lanthanum cobalt arsenide (LaCo2As2) [I4/mmm] by DFT-r2SCAN => N_5d(E_F) of La in states/(eV·La atom) 0.44, N_4f(E_F) of La in states/(eV·La atom) 0.12, N_3d(E_F) of Co in states/(eV·Co atom) 0.61, N_4s(E_F) of As in states/(eV·As atom) 0.030, N_4p(E_F) of As in states/(eV·As atom) 0.25
Mg-Pt-Zn compound Mg3Pt2Zn4 [P-3m1] by DFT-r2SCAN => 5d-projected electron count per Pt site in the occupied bands 9.4, DOS-weighted average of E − E_F over occupied Pt 5d states -3.58 eV, 3d-projected electron count per Zn site in the occupied bands 10, DOS-weighted average of E − E_F over occupied Zn 3d states -7.75 eV